Simulation summary

1. pyrochlore scandium disilicate: r2SCAN E_surf of the energetically most favourable (001) termination 1.79 J m⁻²
2. Sc3CO2 (Immm), face: (0 0 1): r2SCAN E_surf of the energetically most favourable (001) termination 1.35 J m⁻², work function of the most stable (001) termination 1.65 eV